First-principles data

With r2SCAN+rVV10, we obtain for the reaction MoOF4 → MoOF3* + F* at a full inhibitor layer of acetylacetone (enol) (bound by Hacac → C5H7O2* + ½ H2; 2.7 per nm²) on W(110) (clean surface) (1.48 nm² supercell) (remark: other bonds change too) a reacting Mo-F distance at the transition state of 2.57 angstrom, a reacting Mo-W distance at the transition state of 2.66 angstrom and a reacting F-W distance at the transition state of 2.05 angstrom.